Calculated properties

When the reaction Si-H* + Si2H6 → Si-SiH3* + SiH4 on Si(110) surface with each topmost Si atom capped by one hydrogen atom (1.25 nm² cell) is calculated with r²SCAN+rVV10 (remark: this method missed its lab check on barriers), the barrier height measured from the adsorbed state is 2.34 eV and the transition-state level, with the zero of energy at the separated reactants is 2.12 eV.
We ran HSE06-D3(BJ)//r²SCAN+rVV10 on the etch step (*O)3Si(CH3) + HCl(g) → (*O)2SiCl(CH3) + *OH (HCl breaking the Si-O back bond) on a-SiO2 with Si-CH3 species at an areal density of 4.1 nm⁻² (at the Si that starts bonded to O at 1.62, O at 1.64, O at 1.67 and C at 1.85 Å, whose 1.62 Å bond breaks, 1.45 nm² cell) (remark: r2SCAN+rVV10 missed its lab check on barriers; a higher saddle may lie on the way; may include the release of crowding strain; one patch of a glass that a learned potential made; one site of one small amorphous model; the saddle covers only part of the step) and found that its barrier height ΔE‡ above the adsorbed pre-reaction complex is 1.24 eV, its transition-state energy minus the sum of the isolated reactant energies is 0.91 eV and its activation energy of the reverse reaction is 0.31 eV.
We ran HSE06-D3(BJ)//r²SCAN+rVV10 on the etch step (*N)2SiF2 + H2O(g) → (*N)SiF2(OH) + *NH (H2O breaking the Si-N back bond; once the site has reacted with 1 HF) on Si3N4 (amorphous, surface NH2: 4.3 nm⁻², surface NH: 4.3 nm⁻²) (at the Si that starts bonded to F at 1.59, F at 1.61, N at 1.73 and N at 1.75 Å, whose 1.73 Å bond breaks, 1.16 nm² cell) (remark: r2SCAN+rVV10 missed its lab check on barriers; its edge-sharing tetrahedra may be unusually reactive; one patch of a glass that a learned potential made; one site of one small amorphous model; the surface is metastable, as it has a lower form) and found that its barrier height ΔE‡ above the adsorbed pre-reaction complex is 1.71 eV, its transition-state energy minus the sum of the isolated reactant energies is 1.22 eV and its activation energy of the reverse reaction is 0.52 eV.